Computed values

a search for hops corrected in HSE06 (with a learned potential, which alone relaxed some or all structures) predicts that Al5LiO8 (space group P4_332) has a migration barrier for interstitial Cu along the easiest path, by HSE06 of 1.253 eV. r²SCAN gives WRh7 (space group Fm-3m) an elongation of the equilibrium shape of 1, a flatness of the equilibrium shape of 1, a share of the equilibrium shape on its main form of face of 56 %, a mean surface energy of the equilibrium shape of 2.50 J/m², a formation energy of a 5 nm particle of 0.166 eV per atom and a sphericity of the equilibrium shape of 0.95. r²SCAN gives a single boron impurity atom in δ-TaN (space group Fm-3m) a change of volume by one atom of B on N's site of 2.0 Å³. r²SCAN predicts that CrK2O3 (space group Cmc2_1) has a volume of 18.1 Å³/atom.